{"formula": "α-cristobalite SiO₂(101) with a single-silanol density of 4.9 nm⁻²", "case": "loss peak (mostly the O-H stretch of OH bonded to Al) in the infrared difference spectrum (after less before, reacting groups only, field normal to the surface, 20 cm-1 line width) of the step Al-O-H* + Hf(NMe2)4 → Al-O-Hf(NMe2)3* + HNMe2 (earlier: AlMe3 monomer binds at O-H and loses Me as CH4, then H2O replaces the grafted group's Me with OH, releasing CH4 (twice)), 1.6 nm² surface cell", "xc": "r2SCAN+rVV10", "remark": "such values missed their lab check in r2SCAN+rVV10; the product may have lower forms", "harmonic vibrational frequency [cm-1]": 3894}